Simulation summary

pristine Co(0001) compared with an amorphous Si₃N₄ surface carrying 4.3 NH₂ and 4.3 NH groups per nm², initial uptake of MoF6 with no inhibitor, under 10 Pa of precursor | transition-state theory on optB88-vdW//r²SCAN+rVV10 (no better than guessing on published processes) (remark: r2SCAN+rVV10 missed its lab check on sticking probabilities; first steps on ideal surfaces, not a film's selectivity; one patch of a glass that a learned potential made; the limits are for a further step that takes 1 s or no time; the slab has a lower form; this approach missed its lab check on selectivity; uptake on Co(0001) may be too high) | lower limit of log10 of the uptake-rate ratio Co(0001)/Si₃N₄ at 250 °C -1.8 | lower limit of log10 of the uptake-rate ratio Co(0001)/Si₃N₄ at 400 °C -3.8 | lower limit of log10 of the uptake-rate ratio Co(0001)/Si₃N₄ at 550 °C -6.1 | upper limit of the common logarithm of the uptake rate on Co(0001) divided by that on Si₃N₄, 250 °C 0.5 | upper limit of the common logarithm of the uptake rate on Co(0001) divided by that on Si₃N₄, 400 °C 1.8 | upper limit of the common logarithm of the uptake rate on Co(0001) divided by that on Si₃N₄, 550 °C 2.4